Crystal, Space group, Case, Functional, Remark, ¹¹B nuclear quadrupole coupling eQV_zz/h [MHz], η, Atomic spin population (Voronoi partitioning) [electrons], PAW-sphere s spin population of the atom [electrons], PAW-sphere p spin population of the atom [electrons]
h-boron nitride, P63/mmc, "C–H complex (C_N–H_i), at the measured lattice, charge -1, spin 1/2, about C3v symmetry, nucleus: B with 2 N at 1.45 Å and 1 C at 1.51 Å, 2.16 Å from the atom with the most spin, mean of 3 alike", HSE, this charge is never the stable one, 3.98, 0.36, 0.070, 0.003, 0.037